First-principles data

At the CCSD(T)//ωB97X-D3(BJ) level, the gas-phase dissociative electron attachment e⁻ + InMe2Br → InMeBr⁻ + CH3 (remark: not checked against measurements) shows a thermochemical onset at 0 K of 0.43 eV. According to ωB97M(2)//PBE0-D3(BJ), the gas-phase reaction [BMe2F]2 → 2 BMe2F (remark: not checked against measurements; the dimer is a loose pair) has a dissociation enthalpy ΔH at 298 K of 10.6 kJ mol⁻¹.